DFT results

- ScAlRh2 intermetallic (Fm-3m): HSE (remark: without LO-TO splitting) maximum zone-center phonon frequency (no LO-TO splitting) 303 cm-1